Simulation summary

## bare Rh(111), reaction Co(C5H5)(CO)* → Co(C5H5)* + CO* (further dissociation; following CoCp(CO)2 → Co(C5H5)(CO)* + CO*; the grafted Co is bonded to three Rh of the surface), 0.99 nm² cell
r²SCAN+rVV10 results
remark: r2SCAN+rVV10's magnetism here may be an artefact
d(Co–C) at the TS (bond cleaved): 2.48 Å
lower bound on ν‡ (imaginary mode, absolute value): 88 cm-1